At the PBEsol level, Mg2CdHgZn2Te6 (P2) (+1.2% biaxial strain in the (001) plane) shows a mean atomic volume of 28.6 Å3/atom. At the r2SCAN+D3(BJ) level, SbS (P-3m1, #164) (under +1.5% shear between [11-20] and [0001]) shows a mean NN distance of 2.730 Å, a minimum first-shell distance around Sb of 2.663 Å and a maximum distance from Sb to its first-shell neighbors of 2.901 Å. According to SevenNet-l3i5 (machine-learned potential), V2Si (I4/mcm, #140) has a mean atomic volume of 13.2 Å3/atom. At the r2SCAN level, SrBi2ZrO6 (R3, #146) shows a static dielectric constant of 32.4. According to HSE06, CdZn3S3Te (Cm) (+3% uniaxial strain along [100]) has a cell length a of 15.50 Å, a cell length b of 3.986 Å, a c-axis lattice parameter of 7.001 Å, a density of 4.669 g/cm3, a mean NN distance of 2.438 Å and a minimum first-shell distance around Te of 2.576 Å. At the PBEsol level, Sr2PtI (P21/m) shows a mean atomic volume of 31.5 Å3/atom. At the PBEsol level, Mg6ZrO8 (Fm-3m, #225) shows a VRH Poisson's ratio of 0.215, a speed of sound (longitudinal, polycrystalline) of 8.164 km s⁻¹, an isotropic aggregate VS of 4.917 km s⁻¹ and a θD from elastic constants of 739.2 K. According to PET-OMat-S (machine-learned potential), YLu3S8 (P1, #1) (remark: without LO-TO splitting) has a maximum zone-center phonon frequency (no LO-TO splitting) of 489 cm-1.